Computed values

- Cu<sub>4</sub>Ge<sub>2</sub>Se<sub>3</sub>S<sub>3</sub> (space group Pmm2), (2+2) SL: PBEsol formation energy -0.29 eV per atom
- Cd<sub>2</sub>HgMgSe<sub>4</sub> (space group P222<sub>1</sub>), (2+2) SL: BLYP formation energy -0.83 eV per atom
- zircon-type DyAsO<sub>4</sub>: r2SCAN formation energy -2.55 eV per atom
- Nb<sub>2</sub>CaSrO<sub>6</sub> (space group P4/mmm), (1+1) SL: MACE-MPA-0 (machine-learned potential) formation energy -2.86 eV per atom